Computed values

At the harmonic transition-state theory on r2SCAN+rVV10//rev-vdW-DF2 level, the formation of MoCl<sub>5</sub>* and NH<sub>3</sub>* from Mo(NH<sub>3</sub>)Cl<sub>5</sub>* on the Mo/N-terminated (001) facet of β-phase Mo<sub>2</sub>N (remark: the same calculation in rev-vdW-DF2 missed its lab check on barriers; may include the slab's own magnetism; the program warned about an electronic state; only an estimate, as no saddle converged) shows a log₁₀(k_−1/s⁻¹), reverse step, per site with θ = 1 for each reacting adsorbate, T = 300 °C of -9.3. According to harmonic transition-state theory on RPBE//rev-vdW-DF2, the reaction SiH2F2* → SiH2F* + F* on Rh(211) (remark: a bond is so stretched that an adsorbate may be little more than its pieces; it probably has a faster way to split; only an estimate, as no saddle converged; a reactant or product has no intact minimum) has a log₁₀(k_−1/s⁻¹), reverse step, per site with θ = 1 for each reacting adsorbate, T = 300 °C of 10.7. At the harmonic transition-state theory on rev-vdW-DF2 level, the elementary step IrH(CO)<sub>4</sub>* + * → Ir(CO)<sub>4</sub>* + H* on Ir(111) (remark: this method missed its lab check on barriers; a ligand is bound by another atom than usual; it probably has a faster way to split; only an estimate, as no saddle converged; a reactant or product has no intact minimum) shows a log₁₀(k_−1/s⁻¹), reverse step, per site with θ = 1 for each reacting adsorbate, T = 300 °C of 8.1. At the harmonic transition-state theory on RPBE//rev-vdW-DF2 level, the reaction H2O* + O* → 2 OH* on Mo(110) precovered with 10.7 O per nm² (1.12 nm² cell) (remark: the layer has a lower arrangement that the search missed) shows a log₁₀(k_−1/s⁻¹), reverse step, per site with θ = 1 for each reacting adsorbate, T = 300 °C of 7.3. According to harmonic transition-state theory on optB88-vdW//rev-vdW-DF2, the elementary step AlHBr<sub>2</sub>* + * → AlBr<sub>2</sub>* + H* on W(110) (remark: the same calculation in rev-vdW-DF2 missed its lab check on barriers; a bond is so stretched that an adsorbate may be little more than its pieces) has a log₁₀(k_−1/s⁻¹), reverse step, per site with θ = 1 for each reacting adsorbate, T = 300 °C of 8.6. At the harmonic transition-state theory on r2SCAN+rVV10//rev-vdW-DF2 level, the reaction Ti(N(CH3)2)2Cl2* + Al(N(CH3)2)2* → Al(N(CH3)2)2Cl* + Ti(N(CH3)2)2Cl* on Al-terminated γ-TiAl(110) (remark: the same calculation in rev-vdW-DF2 missed its lab check on barriers; the energy of spin polarization is rev-vdW-DF2's; close to its periodic image, so may depend on the cell's size; the slab's lower magnetic state isn't used) shows a log₁₀(k_−1/s⁻¹), reverse step, per site with θ = 1 for each reacting adsorbate, T = 300 °C of 5.9. At the harmonic transition-state theory on RPBE//rev-vdW-DF2 level, the surface reaction Ni(CO)<sub>4</sub>(ads) → Ni(CO)<sub>3</sub>(ads) + CO(ads) on Ni/Si-terminated NiSi(111) with preadsorbed Si at a coverage of 5.2 nm⁻² (1.16 nm² cell) (remark: the barrier may be far too high, as the top wasn't joined to the reactant; no saddle, as the path falls straight to the products) shows a log₁₀(k_−1/s⁻¹), reverse step, per site with θ = 1 for each reacting adsorbate, T = 300 °C of -3.5 and a reactive sticking coefficient at 300 °C (log10) of -19.0. At the harmonic transition-state theory on optB88-vdW//rev-vdW-DF2 level, the surface reaction MoCl<sub>5</sub>_ads + Si_ads → MoCl<sub>4</sub>_ads + SiCl_ads on Si-terminated Mo<sub>5</sub>Si<sub>3</sub>(110) (remark: the same calculation in rev-vdW-DF2 missed its lab check on barriers; a bond is so stretched that an adsorbate may be little more than its pieces; further bonds break past the saddle) shows a log₁₀(k_−1/s⁻¹), reverse step, per site with θ = 1 for each reacting adsorbate, T = 300 °C of -6.6. According to harmonic transition-state theory on rev-vdW-DF2, the reaction Ru(acac)2* + H* → Ru(acac)* + Hacac* on Ru(10-11) (Hacac: acetylacetone (enol), acac: acetylacetonate) (remark: this method missed its lab check on barriers; close to its periodic image, so may depend on the cell's size; only an estimate, as no saddle converged) has a log₁₀(k_−1/s⁻¹), reverse step, per site with θ = 1 for each reacting adsorbate, T = 300 °C of 0.5. According to harmonic transition-state theory on r2SCAN+rVV10//rev-vdW-DF2, the conversion of adsorbed WBr₅ and adsorbed SiI₃ into adsorbed WBr₄ and adsorbed SiBrI₃ on Si-terminated tetragonal WSi₂(112) (remark: the same calculation in rev-vdW-DF2 missed its lab check on barriers; the surface itself rearranges; an adsorbate has partly split; only an estimate, as no saddle converged) has a log₁₀(k_−1/s⁻¹), reverse step, per site with θ = 1 for each reacting adsorbate, T = 300 °C of 2.4. At the harmonic transition-state theory on r2SCAN+rVV10//rev-vdW-DF2 level, the reaction H2O* → OH* + H* on Co/Si-terminated CoSi(100) (remark: the same calculation in rev-vdW-DF2 missed its lab check on barriers; the energy of spin polarization is rev-vdW-DF2's; the slab's lower magnetic state isn't used) shows a log₁₀(k_−1/s⁻¹), reverse step, per site with θ = 1 for each reacting adsorbate, T = 300 °C of 1.4. At the harmonic transition-state theory on RPBE//rev-vdW-DF2 level, the reaction SiBr3CH3* → SiBr3* + CH3* on Si-terminated NbSi2(10-12) (remark: only an estimate, as no saddle converged; further bonds break past the saddle) shows a log₁₀(k_−1/s⁻¹), reverse step, per site with θ = 1 for each reacting adsorbate, T = 300 °C of -6.0 and a reactive sticking coefficient at 300 °C (log10) of -23.5. At the harmonic transition-state theory on rev-vdW-DF2 level, Si<sub>3</sub>H<sub>8</sub>* → SiH<sub>3</sub>SiH<sub>2</sub>SiH<sub>2</sub>* + H* on the Sc/Si-terminated ScSi(010) surface (lattice constants c < a < b) (remark: this method missed its lab check on barriers; the program warned about an electronic state; it probably has a faster way to split) shows a log₁₀(k_−1/s⁻¹), reverse step, per site with θ = 1 for each reacting adsorbate, T = 300 °C of 9.7. At the harmonic transition-state theory on optB88-vdW//rev-vdW-DF2 level, the reaction Ru(CH3C(O)CC(CH3)O)(acac)(CO)2* → Ru(acac)(CO)2* + CH3C(O)CC(CH3)O* on Al-terminated RuAl(100) (acac: acetylacetonate) (remark: the same calculation in rev-vdW-DF2 missed its lab check on barriers; the barrier may be too low, as DFT didn't follow the whole path) shows a log₁₀(k_−1/s⁻¹), reverse step, per site with θ = 1 for each reacting adsorbate, T = 300 °C of -0.7. At the harmonic transition-state theory on RPBE//rev-vdW-DF2 level, CCN* → CN* + C* on the Al-terminated θ-CuAl<sub>2</sub> (001) surface (remark: the surface itself rearranges; a lower minimum than the products' lies just after the saddle) shows a log₁₀(k_−1/s⁻¹), reverse step, per site with θ = 1 for each reacting adsorbate, T = 300 °C of 1.7. At the harmonic transition-state theory on r2SCAN+rVV10//rev-vdW-DF2 level, AlH(CH<sub>3</sub>)<sub>2</sub>Br* + TiBr<sub>3</sub>* → Al(CH<sub>3</sub>)<sub>2</sub>Br* + TiHBr<sub>3</sub>* on Al<sub>3</sub>Ti(110) (Al termination) (remark: the same calculation in rev-vdW-DF2 missed its lab check on barriers; an adsorbate has partly split; the path may rise further; only an estimate, as no saddle converged; further bonds break past the saddle) shows a log₁₀(k_−1/s⁻¹), reverse step, per site with θ = 1 for each reacting adsorbate, T = 300 °C of 6.4. At the harmonic transition-state theory on RPBE//rev-vdW-DF2 level, SiF<sub>3</sub>N(CH<sub>3</sub>)<sub>2</sub>* decomposition to N(CH<sub>3</sub>)<sub>2</sub>* + SiF<sub>3</sub>* on an Si-terminated MnP-type RhSi(011) slab with axes labelled so that b < a < c shows a log₁₀(k_−1/s⁻¹), reverse step, per site with θ = 1 for each reacting adsorbate, T = 300 °C of 1.4 and a reactive sticking coefficient at 300 °C (log10) of -11.7. At the harmonic transition-state theory on rev-vdW-DF2 level, AlHCl(ads) → AlH(ads) + Cl(ads) on RhAl(110) with mixed Al/Rh termination (remark: this method missed its lab check on barriers) shows a log₁₀(k_−1/s⁻¹), reverse step, per site with θ = 1 for each reacting adsorbate, T = 300 °C of 11.5. At the harmonic transition-state theory on rev-vdW-DF2 level, the elementary step CNH<sub>2</sub>* → NH<sub>2</sub>* + C* on Al<sub>3</sub>Sc(111) with mixed Al/Sc termination (remark: this method missed its lab check on barriers; an adsorbed atom has sunk below the surface) shows a log₁₀(k_−1/s⁻¹), reverse step, per site with θ = 1 for each reacting adsorbate, T = 300 °C of -8.3. According to harmonic transition-state theory on RPBE//rev-vdW-DF2, the fragmentation of surface-bound Mo(CO)₆ into surface-bound Mo(CO)₅ and CO on the silicon-terminated (101̄1) face of MoSi₂ in its hexagonal form (remark: the surface itself rearranges) has a log₁₀(k_−1/s⁻¹), reverse step, per site with θ = 1 for each reacting adsorbate, T = 300 °C of 5.4. At the harmonic transition-state theory on optB88-vdW//rev-vdW-DF2 level, SiClI(ads) → SiCl(ads) + I(ads) on Ni-terminated δ-Ni<sub>2</sub>Si(100) (axes b < a < c) (remark: the same calculation in rev-vdW-DF2 missed its lab check on barriers; the saddle has no imaginary mode on a rigid slab) shows a log₁₀(k_−1/s⁻¹), reverse step, per site with θ = 1 for each reacting adsorbate, T = 300 °C of 7.0. According to harmonic transition-state theory on RPBE//rev-vdW-DF2, SiI<sub>2</sub>(ads) → SiI(ads) + I(ads) on Si-terminated IrSi(011) (axes b < a < c) (remark: an adsorbate has partly split) has a log₁₀(k_−1/s⁻¹), reverse step, per site with θ = 1 for each reacting adsorbate, T = 300 °C of 10.5. At the harmonic transition-state theory on rev-vdW-DF2 level, the surface step cyclo[CH(SiCl)CHCHCHCH]* → (Cp)* + SiCl* on the Si-terminated C54-TiSi<sub>2</sub>(111) surface (remark: this method missed its lab check on barriers; the surface itself rearranges) shows a log₁₀(k_−1/s⁻¹), reverse step, per site with θ = 1 for each reacting adsorbate, T = 300 °C of 6.3. At the harmonic transition-state theory on r2SCAN+rVV10//rev-vdW-DF2 level, the reaction Si2H6* → SiH3SiH2* + H* on Si-terminated CoSi2(111) precovered with 6.3 CH2CHCH2 per nm² (1.12 nm² cell) (remark: the same calculation in rev-vdW-DF2 missed its lab check on clean surfaces' barriers; the surface itself rearranges; the layer rearranges into a higher form than its reference, and a lower one may exist; the search may have missed a lower arrangement of the layer; the barrier may be too low, as DFT didn't follow the whole path; a lower path may have been missed) shows a log₁₀(k_−1/s⁻¹), reverse step, per site with θ = 1 for each reacting adsorbate, T = 300 °C of -0.2.